Computed values

At the LAK level, MoWO6 (space group P4mm) (+2.25% biaxial strain in the (001) plane) shows an elastic strain energy of 17.22 meV per atom and a mean in-plane stress (negative in compression) of 8.950 GPa. At the PET-MAD-S 1.6 (machine-learned potential) level, Sn3SeTe2 (space group C2/m) (-1.6% uniaxial strain along [010]) shows an elastic strain energy of 0.911 meV per atom and an axial stress under uniaxial loading (tensile positive) of -0.597 GPa. At the MACE-MPA-0 (machine-learned potential) level, Mo2NbN3 (space group P-6) (+1.5% uniaxial strain along [0001]) shows an elastic strain energy of 1.831 meV per atom and an axial stress under uniaxial loading (tensile positive) of 3.542 GPa. At the BLYP level, Cs2AgSbCl6 double perovskite (space group Fm-3m) (+5.4% shear strain between [110] and [001]) shows an elastic strain energy of 2.341 meV per atom and a τ of 0.397 GPa. At the PET-OMat-S+D3(BJ) (machine-learned potential) level, rhombohedral InSe (+0.8% uniaxial strain along [11-20]) shows an elastic strain energy of 0.305 meV per atom and an axial stress under uniaxial loading (tensile positive) of 0.414 GPa. At the PBEsol level, Ga4P2SbAs (space group Cm) (+2.4% biaxial strain in the (001) plane) shows an elastic strain energy of 9.965 meV per atom and a mean in-plane stress (negative in compression) of 2.944 GPa. At the PET-OMAD-S (machine-learned potential) level, Al2Ga2P3As (space group Pm, no. 6) (+0.8% uniaxial strain along [100]) shows an elastic strain energy of 0.594 meV per atom and an axial stress under uniaxial loading (tensile positive) of 1.136 GPa. At the MACE-MPA-0 (machine-learned potential) level, Sr2ZnMoO6 (space group Fm-3m) (+2.25% biaxial strain in the (110) plane) shows an elastic strain energy of 9.247 meV per atom and a mean in-plane stress (negative in compression) of 4.890 GPa. According to PET-MAD-S 1.6+D3(BJ) (machine-learned potential), WMoS2Se2 (space group P-3m1) (+1% uniaxial strain along [1-100]) has an elastic strain energy of 1.202 meV per atom and an axial stress under uniaxial loading (tensile positive) of 1.953 GPa. At the PET-OMat-S (machine-learned potential) level, CoCuAl5 (space group Cm) (+0.5% biaxial strain in the (010) plane) shows an elastic strain energy of 0.292 meV per atom and a mean in-plane stress (negative in compression) of 0.677 GPa. According to PBEsol, InGaPSb (space group P3m1, no. 156) (+1.2% biaxial strain in the (0001) plane) has an elastic strain energy of 2.991 meV per atom and a mean in-plane stress (negative in compression) of 1.518 GPa. At the LDA level, InGa3Se2S2 (space group P3m1, no. 156) (+3% uniaxial strain along [1-100], other dimensions held) shows an elastic strain energy of 6.159 meV per atom and an axial stress under uniaxial loading (tensile positive) of 2.772 GPa.